[HSE06] Lu2(CN2)3 (lutetium carbodiimide) in R-3c, No. 167, temperature: 300: lattice thermal conductivity in its best direction at 300 K by the Boltzmann equation in HSE06 = 5.39 W/(m K), mean lattice thermal conductivity with one isotope of each element at 300 K by the Boltzmann equation in HSE06 = 3.93 W/(m K), share of the heat-carrying phonons' scattering that is by four-phonon collisions at 300 K by the Boltzmann equation in HSE06 = 36.9 %, free path beyond which half of the heat is carried at 300 K by the Boltzmann equation in HSE06 = 23.3 nm, lattice thermal conductivity along a at 300 K by the Boltzmann equation in HSE06 = 3.20 W/(m K), lattice thermal conductivity along b at 300 K by the Boltzmann equation in HSE06 = 3.20 W/(m K)
[r²SCAN] Sr3Ge4O12 in Im-3m, No. 229: volume = 11.4 Å³/atom
[G₀W₀@r2SCAN, before the exciton] N2S3O in Cc, No. 9: computed band gap by G0W0, before the exciton = 4.25 eV
[r²SCAN] TiAl4C4 in P-3m1, No. 164: root-mean-square Fermi velocity = 2.42 10⁵ m/s, plasma frequency along a = 1.66 eV, plasma frequency along b = 1.66 eV, plasma frequency along c = 1.23 eV